[r2SCAN+rVV10] amorphous HfF₄ model, ligand transfer F* + Si(CH3)3(NMe2) → NMe2* + SiF(CH3)3, which hands NMe2 to a top Hf atom (originally bonded to 6 F), 1.39 nm² surface cell (remark: one site of one small amorphous model): length of the new N-Hf bond in the product = 1.98 Å